Crystal; System; Method; Remark; log10 of the rate constant in s⁻¹ at 400 °C; log10 of the rate constant in s⁻¹ at 600 °C; log10 of the rate constant in s⁻¹ at 800 °C; log10 of the rate constant in s⁻¹ at 1000 °C
otherwise uncovered silicon (001) surface with 2×1 periodicity; "reaction CH2* → CH* + H* (decomposition of an adsorbed fragment; the group's H moves to a surface Si atom that is bonded to its site) bridging neighbouring atoms of two dimers in one row (Si and Si), 2.36 nm² cell"; transition-state theory on RPBE//r2SCAN+rVV10; "r2SCAN+rVV10 missed its lab check on barriers; a state with two lone dangling bonds may have a lower, spin-polarized form"; 0.4; 3.4; 5.3; 6.6